DFT results

DFT-LDA gives Hf₃SSe₅ (R3) (+0.5% biaxial strain in the (0001) plane) an average electron effective mass of 0.47 m_e.
GGA-PBEsol gives a sheet of NbTe2 a density of states within about 0.2 eV of the Fermi energy of 1.150 states/eV per atom.
PET-OMAD-S (machine-learned potential) predicts that SnGeSi₄N₈ (Pm) has a Hill shear modulus of 77.51 GPa, a Young's modulus E in the Hill approximation of 201.8 GPa, a νH of 0.302, a calculated Vickers hardness (empirical relation) of 11.70 GPa, a longitudinal sound speed in the polycrystalline material of 8.030 km s⁻¹ and an aggregate shear-wave velocity VS of 4.278 km s⁻¹.
GFN1-xTB (tight binding) gives a two-dimensional structure of ordered Zr₀.₅Ti₀.₅Se₂ (+2% biaxial strain in its plane) a computed band gap Eg of 0.00 eV.
When unstrained MnO2 (β, P42/mnm) is measured, the band gap is 0.26 eV. GGA-PBE gives MnO2 (P42nm) (+1% uniaxial strain along [110], other dimensions held) a computed band gap Eg of 0.47 eV.
GGA-PBEsol predicts that GaAlIn₂O₆ (Cm) has a mean atomic volume of 11.4 A^3/atom.
PET-MAD-S 1.6 (machine-learned potential) predicts that ordered Al₀.₅In₀.₅N (P4/mmm) (on the lattice of ScInN2) has an elastic stiffness constant C44 of 168.6 GPa, a νH of 0.228, a longitudinal sound speed in the polycrystalline material of 6.386 km s⁻¹, an aggregate shear-wave velocity VS of 3.793 km s⁻¹ and a θD from the mean sound velocity of 546.5 K.
MACE-MPA-0 (machine-learned potential) predicts that anti-K2NiF4-type Ca₄As₂O (remark: without LO-TO splitting) has a maximum zone-center phonon frequency (no LO-TO splitting) of 399 cm^-1.
GGA-PBE predicts that V2AgB2 (Cmcm) has an a of 3.132 Å, a unit-cell edge length b of 10.38 Å and a c of 13.39 Å.
MACE-MPA-0 (machine-learned potential) gives HfPtSi (F-43m) (on the lattice of TiPtSi) (remark: without LO-TO splitting) a maximum zone-center phonon frequency (no LO-TO splitting) of 311 cm^-1.
HSE predicts that Sc₂MgC₂ (P-6m2) has a computed minimum direct band gap of 0.706 eV.
r²SCAN gives ordered Ge₀.₇₅Si₀.₂₅ (P-3m1) (+1.6% uniaxial strain along [0001]) a mean atomic volume of 22.4 A^3/atom.